Computed values

| Formula | Space group | System | Theory | Remark | Result |
|---|---|---|---|---|---|
| Li9BiSb2 | Immm | (001) surface, 20.8 Å film | LAK | - | ionization potential 3.76 eV |
| monoclinic LaPdCuSn$_{2}$ | P2$_{1}$/m | - | r²SCAN | - | min. internuclear distance 2.597 Å |
| tetragonal Ba$_{3}$Ir$_{4}$Ge$_{4}$ | I$\bar{4}$2m | - | r²SCAN | - | electronic density of states near the Fermi level (within about 0.4 eV) 0.508 states/eV per atom |
| SrTiIr | P4/nmm | (100) surface, 4.3 Å film | PBEsol | - | work function φ 2.54 eV |
| ordered chalcopyrite zinc tin phosphide | - | Na substituting for Sn (Na$_\text{Sn}$), site fraction 1/8 | r²SCAN | - | average distance from the impurity site to the 4 nearest atoms 3.309 Å; relative variation of the volume per atom 2.347 % |
| hexagonal YbCu$_{2}$ | P6$_{3}$/mmc | Mn substituting for Cu (Mn$_\text{Cu}$) (site 1 of 2), site fraction 1/24 | r²SCAN | doubtful | substitution energy 0.46 eV |
| orthorhombic HfNbPt$_{2}$Ge$_{2}$ | Pmn2$_{1}$ | - | mBEEF | - | calculated energy band gap 0.00 eV |
| tetragonal CaRhBi$_{2}$ (101) surface | P4/nmm | slab thickness = 8.2 Å | r²SCAN+D3(BJ)+SOC | doubtful: it includes the strain energy of another functional's geometry | specific surface energy 0.65 J/m² |
| tetragonal RhCoPd$_{2}$As$_{2}$ | P$\bar{4}$m2 | Fe substituting for Pd (Fe$_\text{Pd}$), site fraction 1/8 | r²SCAN | doubtful: the cell may not be fully relaxed | lattice parameter a 3.781 Å; length of lattice vector c 6.124 Å; average distance from the dopant atom to the nearest neighboring atom 2.408 Å; relative variation of the volume per atom -0.457 % |
| tetragonal BeOsSi | I4mm | - | TPSS | - | electron effective mass m* 0.52 m_e |
| triclinic Pb$_{3}$SeTe$_{2}$ | P$\bar{1}$ | neutral Pb vacancy (V$_\text{Pb}$) (next to 3 Se and 3 Te), 24-atom cell, chemical potentials of the pure elements | HSE06 | doubtful: it includes the strain energy of another functional's geometry | E$_{form}$ 2.16 eV |
| Ti4Ru5Ga | P4/mmm | - | PET-OMat-S (machine-learned potential) | without LO-TO splitting | highest phonon wavenumber at q = 0 (without LO–TO splitting) 362 cm⁻¹ |